Simulation summary

At the DFT-PBEsol level, CoFe [No. 8] (uniaxially strained by +2.4% along [100]) shows a length of lattice vector a of 9.064 angstrom, a b lattice parameter of 2.759 angstrom, a unit-cell parameter c of 5.555 angstrom, a crystallographic density Dx of 8.675 g/cc, a mean nearest-neighbour distance of 2.409 angstrom and a shortest Fe–neighbor distance in the first coordination shell of 2.404 angstrom. In experiments on unstrained CoFe (wairauite, Pm-3m), the density is 8.23 g/cm³ (calculated from X-ray cell).
According to PBE+D3(BJ), SrPbAsBr [No. 25] (remark: without LO-TO splitting) has a highest Γ-point phonon frequency of 180 cm⁻¹.
At the DFT-r2SCAN level, Ti4Co7Ge3Si3 [No. 160] (-1% equibiaxial strain in (0001)) shows a length of lattice vector a of 10.51 angstrom, a unit-cell parameter c of 6.556 angstrom, a crystallographic density Dx of 7.192 g/cc, a mean nearest-neighbour distance of 2.368 angstrom, a shortest Co–neighbor distance in the first coordination shell of 2.264 angstrom and a maximum first-shell bond length around cobalt of 2.698 angstrom.
According to PET-OMat-S (machine-learned potential), BaCaNI [No. 25] (pressure: 4 GPa) has a cell volume per atom of 30.8 A^3/atom.
According to DFT-PBEsol, KLaTi2O6 [No. 38] (-0.5% equibiaxial strain in (001)) (remark: without LO-TO splitting) has a highest Γ-point phonon frequency of 753 cm⁻¹.
At the DFT-PBEsol level, LaBiRu2O6 [No. 155] (pressure: 7.5 GPa) shows a magnetization M of 0.20 μ_B/atom.
At the PET-OMAD-S (machine-learned potential) level, Sr2AlNbO6 [No. 123] (uniaxially strained by -0.75% along [100]) shows a strain energy per atom of 0.639 meV per atom and an axial stress under uniaxial loading (tensile positive) of -2.330 GPa.
At the DFT-PBEsol level, Pt3NiGeSi3 [No. 6] shows a formation energy from the elements of -0.63 eV/atom.
At the DFT-HSE06 level, a sheet of VBr3 shows a maximum local spin moment of 1.909 μB.
According to DFT-PBEsol, a two-dimensional (2D) nanosheet of Zr3Cl4F2 (uniaxial ΔL/L0 = -1.5% along the in-plane direction orthogonal to a shortest lattice vector) has a computed direct band gap of 1.153 eV.
According to DFT-PBEsol, alpha-LiGaO2 [R-3m] (-1.5% uniaxial strain along [0001], other dimensions held) (remark: without LO-TO splitting) has a highest Γ-point phonon frequency of 572 cm⁻¹.
At the non-SCC DFTB (tight binding) level, high quartz (SiO2) shows an E − E(P3121) of 3.51 meV per atom.
At the DFT-PBE level, PtNiSi [F-43m] shows a formation energy from the elements of -0.19 eV/atom.
At the vdW-DF-cx level, Ta2H [C2/m] shows a computed VBM–CBM gap of 0.00 eV.
At the DFT-PBE level, Ta2O5 [No. 59] (remark: doubtful: it includes the strain energy of another functional's geometry) shows an E − E(C2/m) of -88.13 meV per atom.
At the DFT-PBE level, YLuO3 [P3m1] (+1.5% biaxial strain in the (0001) plane) shows a static relative permittivity of 23.8.
According to DFT-PBE, GaP [R-3m] has a C33 of 164.8 GPa, a C44 of 41.40 GPa, a Poisson's ratio (Voigt–Reuss–Hill average) of 0.212, an empirical-model Hv of 7.091 GPa, a speed of sound (longitudinal, polycrystalline) of 5.738 km/s and a transverse wave speed cT in a polycrystalline solid of 3.469 km/s. In experiments on GaP (F-43m), the Poisson's ratio is 0.31 (single crystal), the Knoop hardness is 9.45 GPa (25 g load, varies by ±1550 MPa with indenter orientation), the longitudinal speed of sound is 6.3 km/s and the transverse speed of sound is 3.75 km/s.
According to vdW-DF-C09, PtAgCu2 [No. 166] (uniaxially strained by -1.6% along [0001]) has a computed VBM–CBM gap of 0.00 eV.
According to PBE+D3(BJ), TlGaSeTe [P-6m2] (+1.5% biaxial strain in the (0001) plane) has an out-of-plane strain normal to (0001) of -1.156 %.
According to B3LYP, InGa2P3 [No. 156] has a computed direct band gap of 2.125 eV.
At the DFT-PBE level, RuPd2NiSi4 [No. 6] (uniaxially strained by -2.4% along [100]) shows a cell volume per atom of 14.0 A^3/atom.
According to DFT-PBEsol, LiFe6SnGe3 [No. 160] (-1.6% equibiaxial strain in (0001)) (remark: doubtful) has a magnetization M of 0.85 μ_B/atom.
According to DFT-PBEsol, Fe3CoNi8 [No. 10] (uniaxially strained by +2.25% along [001]) has a magnetization M of 1.27 μ_B/atom.
At the DFT-PBEsol level, a two-dimensional (2D) nanosheet of GaN shows a reciprocal of the direction-averaged inverse hole effective mass of 1.187 mₑ.